Q: What does DFT-PBEsol give for copper(I) dicyanamide (Pnma, no. 62) (+1% biaxial strain parallel to (001)) (remark: doubtful)?
A: The electron effective mass is 0.65 m_e.